Q: What does r²SCAN on r²SCAN+rVV10 geometries give for the reaction Si-N + H2 → Si-H + H-N of one molecule with one Si-N bond in a-SiCN:H with 21 at.% H (modeled as Si46N32C26H28) (attack at Si bearing 3 N and 1 C, one 1.81 Å bond chosen as representative, leaving N attached to 3 Si with its other bonds 113° and 121° from it) (remark: barely checked against measurements; the glass is a bond-switching model; other bonds change too; this glass's gap and easiest reactions may be those of defects; probably about 0.2 eV too low, to judge by coupled cluster on molecules)?
A: The transition-state energy relative to the gas-phase molecule and pristine glass is 2.57 eV and the activation energy Ea from the lowest-energy pre-reaction state at the bond is 1.90 eV.

Task: estimate the r²SCAN+rVV10 result for the reaction Al-O + NH3 → Al-NH2 + H-O of one molecule with one Al-O bond in Al2SiO5 in non-crystalline form (lowest obtained in a survey of bonds of the same type) (remark: barely checked against measurements; a learned potential made the glass; probably about 0.2 eV too low, to judge by coupled cluster on molecules; the search is unsure in glasses with a metal; the attacked bond doesn't fully break).
Answer: transition-state energy relative to the gas-phase molecule and pristine glass -0.39 eV

Q: What does r²SCAN+rVV10 give for the etch step F(g) → F (on its neighbour Si), with none of the surface's bonds parted (the first reaction of F• near the Si-Si dimer bond of (*Si)2(*SiI)SiI) on Si(100)-(2×1), with one I on each dimer atom (1.18 nm² cell) (remark: this method missed its lab check on barriers; a barrierless path may exist; a higher saddle may lie on the way; another bond may react more easily; includes the strain of a crowded layer; its electronic state is in doubt; semilocal DFT tends to lower or remove radicals' barriers; the etchant has already bound at the start; the path was followed in a higher electronic state; the saddle covers only a later part of the step; the saddle may be that of another motion)?
A: The TS energy relative to separated reactants is -2.53 eV.

Task: estimate the PBE0-D3(BJ) on r²SCAN+rVV10 geometries result for the reaction Al-O + CH3OH → Al-OCH3 + H-O of one molecule with one Al-O bond in LaAlO3 in non-crystalline form (lowest obtained in a survey of bonds of the same type) (remark: barely checked against measurements; a learned potential made the glass; probably about 0.2 eV too low, to judge by coupled cluster on molecules; the search is unsure in glasses with a metal; the molecule may have easier ways to react; the attacked bond doesn't fully break).
Answer: transition-state energy relative to the gas-phase molecule and pristine glass 0.43 eV

Task: estimate the r²SCAN on r²SCAN+rVV10 geometries result for the reaction Zn-O + H2 → Zn-H + H-O of one molecule with one Zn-O bond in amorphous InGaZnO4 (at one 2.05 Å bond picked for a low transition state, with the attacked Zn bonded to 4 O, and the leaving O to 2 Ga and 2 Zn at angles of 99°, 113° and 126° to the bond) (remark: barely checked against measurements; a learned potential made the glass; other bonds change too; probably about 0.2 eV too low, to judge by coupled cluster on molecules; the search is unsure in glasses with a metal; reducing the cations instead may be far more favourable).
Answer: transition-state energy relative to the gas-phase molecule and pristine glass 0.95 eV and activation energy Ea from the lowest-energy pre-reaction state at the bond 0.92 eV

Q: What does rev-vdW-DF2 on r²SCAN+rVV10 geometries give for the reaction Hf-O + NH3 → Hf-NH2 + H-O of one molecule with one Hf-O bond in Hf2Si2O5N2 in non-crystalline form (for cleavage of one typical 2.33 Å bond between the attacked Hf center with 5 O and 2 N ligands and a leaving O shared by 1 Si and 2 Hf at 87 and 108 degrees to that bond) (remark: barely checked against measurements; a learned potential made the glass; other bonds change too; probably about 0.2 eV too low, to judge by coupled cluster on molecules; the search is unsure in glasses with a metal; the attacked bond doesn't fully break)?
A: The transition-state energy relative to the gas-phase molecule and pristine glass is 1.80 eV.

Task: estimate the PBE0-D3(BJ) on r²SCAN+rVV10 geometries result for the reaction Si-O + H2 → Si-H + H-O of one molecule with one Si-O bond in amorphous SiO2 of low density (at one 1.63 Å bond picked for a low transition state, with the attacked Si bonded to 4 O, and the leaving O to 2 Si at an angle of 125° to the bond) (remark: barely checked against measurements; the glass is a bond-switching model; probably about 0.2 eV too low, to judge by coupled cluster on molecules).
Answer: transition-state energy relative to the gas-phase molecule and pristine glass 1.94 eV and activation energy Ea from the lowest-energy pre-reaction state at the bond 2.06 eV

Q: What does rev-vdW-DF2 on r²SCAN+rVV10 geometries give for the reaction Si-N + H2S → Si-SH + H-N of one molecule with one Si-N bond in Si40O40N18C10H14 model of amorphous SiOCN with 11 at.% hydrogen (one site chosen for a low-lying product: 1.75 Å bond, attacked Si with 2 O and 2 N neighbors, leaving N with 3 Si neighbors, angles to the bond 125° and 126°) (remark: barely checked against measurements; the glass is a bond-switching model; probably about 0.2 eV too low, to judge by coupled cluster on molecules)?
A: The transition-state energy relative to the gas-phase molecule and pristine glass is 1.09 eV and the activation energy Ea from the lowest-energy pre-reaction state at the bond is 1.64 eV.

Task: estimate the PBE0-D3(BJ) on r²SCAN+rVV10 geometries result for the reaction Si-O + H2 → Si-H + H-O of one molecule with one Si-O bond in ZrSiO4 in non-crystalline form (attack on Si with 4 O ligands, at one bond of length 1.61 Å selected for a low TS, leaving O attached to 1 Si and 1 Zr at 126° relative to the bond) (remark: barely checked against measurements; a learned potential made the glass; other bonds change too; probably about 0.2 eV too low, to judge by coupled cluster on molecules; the search is unsure in glasses with a metal; the attacked bond doesn't fully break).
Answer: transition-state energy relative to the gas-phase molecule and pristine glass 1.28 eV and activation energy Ea from the lowest-energy pre-reaction state at the bond 1.35 eV

Q: What does PBE0-D3(BJ) on r²SCAN+rVV10 geometries give for the reaction Ge-O + HCl → Ge-Cl + H-O of one molecule with one Ge-O bond in GeO2 in non-crystalline form (lowest obtained in a survey of bonds of the same type) (remark: barely checked against measurements; a learned potential made the glass; probably about 0.2 eV too low, to judge by coupled cluster on molecules; a higher saddle may lie on the way)?
A: The transition-state energy relative to the gas-phase molecule and pristine glass is 0.12 eV.

Q: What does r²SCAN+rVV10 give for the reaction S-S + NH3 → S-NH2 + H-S of one molecule with one S-S bond in GeS2 in non-crystalline form (one 2.06 Å bond taken as representative, with the attacked S bonded to 1 S and 1 Ge and the leaving S bonded to 1 S and 1 Ge at an angle of 94° to the bond) (remark: barely checked against measurements; a learned potential made the glass; probably about 0.2 eV too low, to judge by coupled cluster on molecules; the highest of 2 saddles; includes a lasting rearrangement of the glass)?
A: The transition-state energy relative to the gas-phase molecule and pristine glass is 1.81 eV.

Task: estimate the r²SCAN on r²SCAN+rVV10 geometries result for the reaction Si-O + CH3OH → Si-OCH3 + H-O of one molecule with one Si-O bond in amorphous organosilicate dielectric (SiCOH) containing one -CH3 group per silicon atom (simulated as Si22C22O33H66) (scissile bond of 1.64 Å chosen to give a low-energy transition structure, attacked Si center bearing 3 O and 1 C, departing O 2-fold coordinated by Si with a bond angle of 127°) (remark: barely checked against measurements; the glass is a bond-switching model; probably about 0.2 eV too low, to judge by coupled cluster on molecules).
Answer: transition-state energy relative to the gas-phase molecule and pristine glass 1.30 eV and activation energy Ea from the lowest-energy pre-reaction state at the bond 1.59 eV

Task: estimate the PBE0-D3(BJ) on r²SCAN+rVV10 geometries result for the reaction Si-N + HBr → Si-Br + H-N of one molecule with one Si-N bond in Si-rich hydrogenated amorphous silicon nitride (a-SiN:H, 13 at.% H, Si52N56H16 supercell) (at one 1.74 Å bond picked for a low transition state and for a low product, with the attacked Si bonded to 2 N and 2 Si, and the leaving N to 1 H and 2 Si at angles of 113° and 138° to the bond) (remark: barely checked against measurements; the glass is a bond-switching model; probably about 0.2 eV too low, to judge by coupled cluster on molecules; the attacked bond doesn't fully break).
Answer: transition-state energy relative to the gas-phase molecule and pristine glass -0.22 eV and activation energy Ea from the lowest-energy pre-reaction state at the bond 0.20 eV

Q: What does r²SCAN on r²SCAN+rVV10 geometries give for the reaction Sn-O + NH3 → Sn-NH2 + H-O of one molecule with one Sn-O bond in ZnSnO3 in non-crystalline form (3 typical bonds, averaged) (remark: barely checked against measurements; a learned potential made the glass; probably about 0.2 eV too low, to judge by coupled cluster on molecules; the search is unsure in glasses with a metal; at some sites the attacked bond doesn't fully break; a higher saddle may lie on the way; at some sites the energy may include a settling of the glass; at some sites it includes a lasting rearrangement of the glass)?
A: The transition-state energy relative to the gas-phase molecule and pristine glass is 2.66 eV.